| formula | symmetry | system | method | remark | result |
|---|---|---|---|---|---|
| amorphous InGaO_x (In/Ga = 1/5) | - | Ga atom (with a share of the trapped electrons; neighbours O at 1.89, 1.89 and 1.94 Å; nearest metal Ga at 2.49 Å; 4.55 Å from the defect) at an O vacancy holding one H (charge -1; as H on metal; the missing O was bonded to 3 Ga; nearest metals Ga at 1.6 Å, Ga at 1.8 Å, Ga at 2.5 Å, Ga at 3.4 Å and Ga at 3.6 Å) | DFT (r2SCAN) | such values missed their lab check; a learned potential made the glass; metals trap two of the electrons, and in HSE06 such forms are almost never as stable as charge +1 | C_Q(⁷¹Ga) 15.7 MHz; quadrupole asymmetry parameter η 0.58 |
| Fe adatom at a close-packed Ag(100) step | - | - | transition-state theory on PBEsol with r2SCAN+rVV10's prefactor | the same calculation in r2SCAN+rVV10 missed its lab check on barriers; the adatom is metastable, as it's lower once it enters or rearranges the surface | intralayer hop rate per path on the terrace, 25 °C 0.95 s⁻¹; intralayer hop rate per path on the terrace, 100 °C 330 s⁻¹; intralayer hop rate per path on the terrace, 250 °C 250000 s⁻¹; intralayer hop rate per path on the terrace, 400 °C 1e+07 s⁻¹ |
| Si(001)-(2×1):H surface, apart from the reacting sites | - | reaction Al(CH3)3(g) → Al(CH3)2* + CH3* (dissociative adsorption) at neighbouring atoms of two dimers in one row (bare Si and bare Si), surface supercell of 2.36 nm² | ωB97M-V//r2SCAN+rVV10 | not checked against measurements | E<sub>rxn</sub> (product vs. separated reactants) -3.07 eV |
| one Sc atom on free-standing monolayer 1T-HfS2 with one S vacancy in the upper face | - | where it lands from above, in a periodic sheet of 47 atoms | r2SCAN+rVV10 | the spin state depends on the k-mesh | HOMO level, with the atom-side vacuum level as zero -4.50 eV; energy of the lowest unoccupied state referenced to the atom-side vacuum level -4.36 eV |
| TaC | Fm-3m | Br at an interstitial site (Br<sub>i</sub>), ground-state configuration, Br substitutes on the C sublattice and kicks the C atom out, 6 C + 6 Ta nearest neighbours, C atoms displaced from ideal positions | DFT (r2SCAN) | - | nearest Br–C separation 2.40 Å; nearest Br–Ta separation 2.49 Å; off-center displacement of Br from the vacancy at the nearest ideal C site 0.12 Å |
| orthorhombic Sb2Se3 | Pnma | Ge on Se's site, on the 4c site with 3 Sb neighbours at a mean 2.87 Å | r2SCAN+rVV10 with HSE06 band edges | a further charge may be stable | maximum stable charge state 4 e; lowest value of q among the stable charge states -2 e |
| substitutional K on the Ru site in amorphous Ru<sub>70</sub>Ta<sub>30</sub> | - | arithmetic mean over sites | PBEsol on r2SCAN geometries | not checked against measurements; a learned potential made the glass; only 1 site gave a value; sites were chosen for an easy hop of the host's atom | vacancy exchange barrier with a neighboring Ru vacancy 0.27 eV |
| amorphous indium gallium zinc oxide with an atomic ratio of In:Ga:Zn = 1:3:2 | - | nearest metal to an H on metal at an O vacancy holding one H (charge -1; with two electrons trapped on metals) | DFT (r2SCAN) | such values missed their lab check; a learned potential made the glass; some sites may ionize in a larger cell; some sites include a lasting rearrangement of the glass; most sites are probably less stable than at charge +1 | ⁷¹Ga nuclear quadrupole coupling constant C_Q (mean absolute value, 15 sites with Ga in that position) 19.8 MHz; magnitude of the weakest ⁷¹Ga NMR quadrupolar coupling C_Q among 15 such Ga sites 8.8 MHz; maximum magnitude of C_Q(⁷¹Ga) over 15 such Ga sites 31.9 MHz; SD (1σ) of absolute ⁷¹Ga C_Q values (15 Ga sites) 7.5 MHz; mean ⁷¹Ga quadrupolar coupling strength C_Q (magnitude) over 11 sites bonded to 3 O and 1 H 21.5 MHz; mean ⁷¹Ga quadrupolar coupling strength C_Q (magnitude) over 4 sites bonded to 4 O and 1 H 15.0 MHz |
| substitutional Ge on the Ti site in amorphous Ti<sub>42</sub>C<sub>17</sub>N<sub>41</sub> | - | arithmetic mean over sites | PBEsol on r2SCAN geometries | not checked against measurements; a learned potential made the glass; some hops differ from the host atom's; sites were chosen for an easy hop of the host's atom | E<sub>b</sub>(solute–V_Ti), neighbouring pair, positive for attraction 0.54 eV |
| AlN | - | vacancy on the Al sublattice paired with a Zr substitutional on Al (VAl–ZrAl), charge -1, spin 1/2, about C1 symmetry, nucleus: Zr with 5 N at 1.93 to 2.52 Å, part of the defect, 4.27 Å from the atom with the most spin | hybrid DFT (HSE06) | - | integrated spin magnetization in the atom's Voronoi volume 0.001 electrons |
| Mg at the Σ5 (210)[001] symmetric tilt grain boundary in fcc Al | - | substituting for Al, 5.61 solute atoms per nm² | DFT (r2SCAN) | - | nearest-neighbour Mg–Al spacing (minimum) 2.97 Å; expansion normal to the boundary relative to the clean boundary 0.25 Å |
| amorphous indium gallium zinc oxide with an atomic ratio of In:Ga:Zn = 2:3:1 | - | In atom (bonded to 5 O; to 6 O without the defect; 2.26 Å from the defect) at an O vacancy (charge +2; the missing O was bonded to 2 In, 1 Ga and 1 Zn; nearest metals In at 2.3 Å, Zn at 2.3 Å, In at 2.9 Å, Ga at 2.9 Å and Ga at 3.4 Å) | LAK on r2SCAN geometries | such values missed their lab check, which had only other elements; a learned potential made the glass | QCC C_Q for In-115 -194 MHz |
| amorphous In-Zn oxide (In:Zn = 1:5) | - | Zn atom (bonded to 4 O; 3.12 Å from the defect) at an O vacancy (charge +2; the missing O was bonded to 1 In and 2 Zn; nearest metals In at 2.1 Å, Zn at 2.3 Å, Zn at 2.4 Å, Zn at 3.1 Å and Zn at 3.1 Å) | DFT (r2SCAN) | not checked against measurements; a learned potential made the glass; without the cell's charged background, about 0.2 eV higher per unit of positive charge; with the core hole its sign may differ | Zn 1s BE shift (initial state only) vs. mean Zn BE of the defect-free film -0.22 eV; ΔE<sub>B</sub>(Zn 1s, initial state) with respect to the same site in the defect-free cell -0.01 eV |
| In-N bond breaking by H<sub>3</sub>PO<sub>4</sub>(aq) in InN modeled as an In(OH)F(H<sub>2</sub>O)-NHIn(OH)<sub>2</sub>(H<sub>2</sub>O) cluster | - | with 3 extra explicit water molecules and 1 M etchant, route where the new group first attaches to the metal | r2SCAN-D4/SMD//B3LYP-D4 | this method missed its lab check; includes the metal's uptake of water; the metal may hold too few waters; forms with a further bridge, which can be much lower, were left out | free energy of the pre-reaction complex with respect to the isolated reactants at 25 °C -95.6 kJ/mol; G(TS1) − G(separated reactants) for In–O formation at 25 °C -74.9 kJ/mol; ΔG(separated reactants → intermediate) at 25 °C, with the bond still intact and a new ligand other than water on the metal -109.8 kJ/mol; Gibbs free energy ΔG at 25 °C of the second transition state, in which the In–N bond breaks and H is transferred, referenced to infinitely separated reactants -42.5 kJ/mol; ΔG<sub>PC</sub> relative to isolated reactants (T = 25 °C) -133.0 kJ/mol |
| pristine InP(110) | - | Si atom (in ClH2Si; bonded to 2 H and Cl, and to P of the surface) of reacted SiH2Cl2 (split into ClH2Si (on P) and Cl (on In)), adsorbed at a surface density of 0.68 × 10¹⁴ per cm² | r2SCAN+rVV10 | other products may be lower | length of the shortest silicon–hydrogen bond 1.48 Å; d<sub>max</sub>(Si–H) 1.49 Å; d(Si–Cl) 2.09 Å; distance from adsorbate Si to the bonded surface P atom 2.22 Å; vertical position with respect to the top non-H surface atom prior to adsorption 1.3 Å |
| H interstitial in an amorphous In-Sn mixed oxide (In:Sn = 5:1 by moles of metal) | - | +1 charge state, OH with O bonded to In×3 (2.17/2.25/2.35 Å), d(H···O) = 1.88 Å to the next O | DFT (r2SCAN) | a learned potential made the glass; this method's wavenumbers just missed their lab check | O-H stretching vibration wavenumber without anharmonic correction 3493 cm^-1; oxygen–hydrogen bond length 0.975 Å; Bader charge of H 0.60 e |
| substitutional Nb on the W site in amorphous W<sub>4</sub>N | - | arithmetic mean over sites | RPBE on r2SCAN geometries | not checked against measurements; a learned potential made the glass | E<sub>sub</sub> with μ_Nb and μ_W set to the bulk elements -0.32 eV |
| bare TiN(100) | - | surface Ti atom (bonded to 5 N, and to F and W of the adsorbate; 0.1 Å above the adsorbate-free surface's top heavy atom; one of 2 alike) beside the adsorbed product of the step WF5* → WF4* + F* (earlier: WF6 dissociates at its bond to F), coverage 0.86 per nm² | r2SCAN on r2SCAN+rVV10 geometries | the product may have lower forms | Q<sub>Bader</sub> of Ti (ground state) 1.78 e; Bader charge on Ti in the core-hole state, including the charge of the hole 1.43 e |
| step in which adsorbed CHCHCCHCH and adsorbed O react to give adsorbed CHCHCCHC and adsorbed OH on Ir(100) | - | - | harmonic transition-state theory on RPBE//rev-vdW-DF2 | a lower minimum lies just before the saddle | log10(k<sub>f</sub>/s⁻¹) at 200 °C, per site at unit coverages 6.2; log10(k<sub>f</sub>/s⁻¹) at 300 °C, per site at unit coverages 7.4; log10(k<sub>f</sub>/s⁻¹) at 400 °C, per site at unit coverages 8.2 |
| low-cristobalite SiO<sub>2</sub>(101) with 4.9 single silanol groups per square nanometre | - | reaction O-H* + FeCp2 → O-Fe(C5H5)* + CpH (first ligand exchange), surface supercell of 1.63 nm² | RPBE//r2SCAN+rVV10 | not checked against measurements; the path was followed in a higher electronic state | reaction energy to the adsorbed product state, referenced to the separated reactants, before desorption 1.78 eV; desorption energy of the gaseous product -0.06 eV |
| 4H-SiC | - | F at an interstitial site paired with a Sc substitutional on Si (F<sub>i</sub>–Sc<sub>Si</sub>), 4H polytype, charge -2, Cs symmetry, local vibrational mode: the 4th highest of 4, mostly of atoms other than the defect's F, in a phonon gap | DFT (r2SCAN) | - | mode KE fraction on one C at 2.24 Å from defect F (higher of 2 values) 0.36; kinetic energy fraction of the mode localized on the smaller contributor of the 2 C neighbors at 2.24 Å from the defect F 0.26; kinetic energy distribution (KED) fraction for one scandium atom 2.20 Å from the defect's fluorine 0.08; kinetic energy distribution (KED) fraction for one carbon atom 2.26 Å from the defect's fluorine 0.07; mode KE fraction on one Si at 1.90 Å from defect F (higher of 2 values) 0.05; kinetic energy fraction of the mode localized on the smaller contributor of the 2 Si neighbors at 1.90 Å from the defect F 0.04 |
| CaF<sub>2</sub>(111) | - | ligand transfer F* + Hacac → acac* + HF, which hands acac to a top Ca atom (originally bonded to 7 F), cell area 1.52 nm² | transition-state theory on rev-vdW-DF2//r2SCAN+rVV10 | r2SCAN+rVV10 missed its lab check on barriers; a lower path may exist; the products lie above the transition state | log10 of the gas-surface reaction rate per open site in s⁻¹ at 1 Torr and 150 °C, gas phase as the initial state -1.0; log10 of the gas-surface reaction rate per open site in s⁻¹ at 1 Torr and 250 °C, gas phase as the initial state -0.9; log10 of the gas-surface reaction rate per open site in s⁻¹ at 1 Torr and 350 °C, gas phase as the initial state -0.8; log10 of the unimolecular rate constant in s⁻¹ at 150 °C, adsorbed state to transition state 4.6; log10 of the unimolecular rate constant in s⁻¹ at 250 °C, adsorbed state to transition state 6.1; log10 of the unimolecular rate constant in s⁻¹ at 350 °C, adsorbed state to transition state 7.1 |
| aqueous-phase attack of the OH⁻ ion that cleaves the Si–N bond of Si(NH<sub>2</sub>)<sub>3</sub>-NH<sub>2</sub> (a cluster representing silicon nitride) | - | 4 additional explicit water molecules, 1 M etchant, associative mechanism | ωB97M-V/SMD//B3LYP-D4 | this method missed its lab check | electronic energy of the pre-reaction complex with respect to the separated reactants -40.6 kJ/mol; relative electronic energy of TS1 (Si–O bond forming, separated reactants = 0) -4.0 kJ/mol; electronic energy of the first intermediate (adduct) relative to the separated reactants -44.4 kJ/mol; electronic energy of the second transition state (hydrogen transfer) with respect to the isolated reactants -37.8 kJ/mol; electronic energy of the addition intermediate Int2 relative to the separated-reactant asymptote -61.4 kJ/mol; electronic energy of the silicon–nitrogen bond cleavage transition state (TS3) referenced to the infinitely separated reactants -48.5 kJ/mol |
| an extra Co atom in amorphous AlN | - | charge -1, Fermi level at mid-gap, mean over cells' lowest sites | PBEsol on r2SCAN geometries | not checked against measurements; a learned potential made the glass; this method may prefer other sites | insertion energy relative to bulk Co 2.60 eV; solution energy (atomic Co reference) -3.22 eV |